| crystal | case | theory | remark | core-level O 1s binding energy (from the vacuum level of the adsorbate-free surface, calibrated to one measured line) [eV] | core-level O 1s binding-energy shift (relative to the substrate's own line) [eV] |
|---|---|---|---|---|---|
| hydroxylated α-cristobalite SiO2(101) (single silanols, 4.9 OH/nm²) | surface O atom (bonded to H and Si, and to Al of the adsorbate; level with the adsorbate-free surface's top heavy atom) beside the adsorbed product of the step O-AlMe(OiPr)* + H2O → O-Al(OH)(OiPr)* + CH4 (earlier: AlMe2(OiPr) monomer binds at O-H and loses Me as CH4), adsorbate coverage of 0.61 per nm² | PBEsol ΔSCF on r2SCAN+rVV10 geometries | its lab check passed, but had no case like this; the product may have lower forms | 540.04 | 2.10 |
| hydroxyl-terminated α-Al2O3(0001) at a bridging OH coverage of 15.3 nm⁻² | surface O atom (bonded to 2 Al, and to Ti of the adsorbate; accepting an H bond from O; level with the adsorbate-free surface's top heavy atom) beside the adsorbed product of the step O-H* + TiCl4 → O-TiCl3* + HCl, adsorbate coverage of 0.73 per nm² | HSE06 ΔSCF on r2SCAN+rVV10 geometries | its lab check passed, but had no case like this; the product may have lower forms | 534.21 | 0.05 |